Calculated properties

formula	case	functional	remark	energy of substitution [eV]
enargite Cu₃AsS₄	Bi-on-As substitution, 1-in-4 replacement	LDA	doubtful: it includes the strain energy of another functional's geometry	0.7